At the DFT (PBEsol) level, RbHgInF<sub>6</sub> in P312, trigonal shows a lowest optical phonon at the zone centre (negative if imaginary) of 47.13 cm⁻¹, a mean electronic relative permittivity of 2.244, a long-wavelength refractive index (mean over directions) of 1.498 and a birefringence (extraordinary less ordinary index) of -0.111. According to DFT (r2SCAN), Pb<sub>5</sub>ZnS<sub>5</sub>Te in Cm, monoclinic has a lowest optical phonon at the zone centre (negative if imaginary) of 29.25 cm⁻¹. At the DFT (r2SCAN) level, Cu<sub>2</sub>Au<sub>2</sub>Ag in C2/c, monoclinic shows a lowest optical phonon at the zone centre (negative if imaginary) of 35.08 cm⁻¹. At the DFT (PBEsol) level, Ti3CoIr2Al6 in Cmmm (at 10 GPa) shows a lowest optical phonon at the zone centre (negative if imaginary) of 113.5 cm⁻¹. According to DFT (r2SCAN), La2AlPb in Amm2 has a lowest optical phonon at the zone centre (negative if imaginary) of 76.94 cm⁻¹. According to HISS, Ra2ZnSeO6 in Fm-3m has a lowest optical phonon at the zone centre (negative if imaginary) of 65.67 cm⁻¹. According to r2SCAN+D3(BJ), ZrTeS<sub>4</sub> in P2/m, monoclinic has a lowest optical phonon at the zone centre (negative if imaginary) of 32.75 cm⁻¹. According to SevenNet-0 (machine-learned potential), ordered BaZn<sub>0.5</sub>Cd<sub>0.5</sub> in Fm-3m, cubic has a lowest optical phonon at the zone centre (negative if imaginary) of 48.67 cm⁻¹. At the DFT (PBEsol) level, TaWV<sub>4</sub> in Cmmm, orthorhombic shows a lowest optical phonon at the zone centre (negative if imaginary) of 131.1 cm⁻¹. At the hybrid DFT (HSE06) level, SrMgZnGa2 in I-4m2 (+1.5% biaxial strain in the (110) plane, other dimensions held) shows a lowest optical phonon at the zone centre (negative if imaginary) of 89.18 cm⁻¹. At the SOGGA level, NaCa<sub>2</sub>AsO in P4/mmm, tetragonal shows a lowest optical phonon at the zone centre (negative if imaginary) of 103.3 cm⁻¹. According to PET-MAD-S 1.6+D3(BJ) (machine-learned potential), ordered Sc<sub>0.5</sub>In<sub>0.5</sub>N in R3m, rhombohedral has a lowest optical phonon at the zone centre (negative if imaginary) of 105.8 cm⁻¹, a mean lattice thermal conductivity at 300 K of 64.00 W/(m K), a lattice thermal conductivity across the c axis at 300 K of 74.33 W/(m K), a lattice thermal conductivity along the c axis at 300 K of 43.35 W/(m K) and a mean lattice thermal conductivity at 300 K with a single isotope of each element of 64.32 W/(m K). At the hybrid DFT (HSE06) level, Sc<sub>2</sub>Cd in Cmcm, orthorhombic (keeping the Sc<sub>2</sub>Zn lattice) shows a lowest optical phonon at the zone centre (negative if imaginary) of 39.48 cm⁻¹. According to SOGGA, AgHg<sub>2</sub>ScSe<sub>4</sub> in I-42m, tetragonal has a lowest optical phonon at the zone centre (negative if imaginary) of 16.40 cm⁻¹. According to hybrid DFT (HSE06), Ta<sub>5</sub>Nb in Cmmm, orthorhombic has a lowest optical phonon at the zone centre (negative if imaginary) of 73.59 cm⁻¹. According to DFT (PBEsol), ordered LiSn<sub>0.5</sub>Ge<sub>0.5</sub>Se<sub>1.5</sub>S<sub>0.5</sub> in Cm, monoclinic ((100) biaxial strain, ε<sub>∥</sub> = +1.6%, ε<sub>⊥</sub> = 0) has a lowest optical phonon at the zone centre (negative if imaginary) of 27.06 cm⁻¹, a mean electronic relative permittivity of 9.105 and a long-wavelength refractive index (mean over directions) of 3.017. At the DFT (PBEsol) level, Ti<sub>3</sub>Cu<sub>4</sub> in I4/mmm, tetragonal (biaxially strained by +1% in the (001) plane) shows a lowest optical phonon at the zone centre (negative if imaginary) of 114.3 cm⁻¹. According to DFT (r2SCAN), La2Zr2O7 in C2/m has a lowest optical phonon at the zone centre (negative if imaginary) of 84.44 cm⁻¹, a mean lattice thermal conductivity at 300 K of 4.981 W/(m K) and a mean lattice thermal conductivity at 300 K with a single isotope of each element of 4.988 W/(m K). When La2Zr2O7 (pyrochlore, Fd-3m) is measured, the thermal conductivity is 1.6 W/(m K) (approximate). According to hybrid DFT (HSE06), TiPtHg in P4/nmm (+2.4% shear strain between [100] and [001]) has a lowest optical phonon at the zone centre (negative if imaginary) of 43.37 cm⁻¹. According to rVV10, magnesium gallium selenide in R-3m, rhombohedral has a lowest optical phonon at the zone centre (negative if imaginary) of 33.85 cm⁻¹. At the DFT (r2SCAN) level, Nb<sub>2</sub>Ni in Fmmm, orthorhombic shows a lowest optical phonon at the zone centre (negative if imaginary) of 128.4 cm⁻¹. According to DFT (PBEsol), Al<sub>3</sub>NPAs in Imm2, orthorhombic (ε_[010] = -0.5%, uniaxial) has a lowest optical phonon at the zone centre (negative if imaginary) of 95.14 cm⁻¹, a mean lattice thermal conductivity at 300 K of 20.21 W/(m K) and a mean lattice thermal conductivity at 300 K with a single isotope of each element of 20.21 W/(m K). At the DFT (r2SCAN) level, ZrSi<sub>4</sub>C<sub>2</sub>Ge<sub>3</sub> in Imm2, orthorhombic shows a lowest optical phonon at the zone centre (negative if imaginary) of 87.25 cm⁻¹. At the DFT (PBEsol) level, TaTiGe<sub>2</sub> in P2/m, monoclinic shows a lowest optical phonon at the zone centre (negative if imaginary) of 25.09 cm⁻¹.